DFT results

According to rev-vdW-DF2, CH2CH2OH on CH2CHCH2-precovered Ru(0001) (2.9 CH2CHCH2/nm²) (simulation cell of 1.02 nm² in the surface plane) has a net Bader charge on the adsorbate of -0.33 e, a work function change on adsorption of -0.21 eV and a highest harmonic wavenumber of the adsorbate of 3275 cm-1.
According to rev-vdW-DF2, BH2 adsorbed on a (111) rhodium surface already carrying 1.9 acetylacetonate groups per square nanometer (1.57 nm² cell, acac: acetylacetonate) has a net Bader charge on the adsorbate of 0.10 e, a work function change on adsorption of 0.02 eV and a highest harmonic wavenumber of the adsorbate of 2482 cm-1.
According to rev-vdW-DF2, (CH3)3CNH2/Mo(110) with 2.3 EtCp nm⁻² preadsorbed (simulation cell of 1.75 nm² in the surface plane) has a net Bader charge on the adsorbate of 0.00 e, a work function change on adsorption of -0.19 eV and a highest harmonic wavenumber of the adsorbate of 3383 cm-1.
At the rev-vdW-DF2 level, Al(C2H5)F on the mixed aluminum/ruthenium-terminated RuAl (110) surface shows a net Bader charge on the adsorbate of 0.63 e, a work function change on adsorption (one adsorbate per 1.01 nm²) of 0.13 eV and a highest harmonic wavenumber of the adsorbate of 2975 cm-1.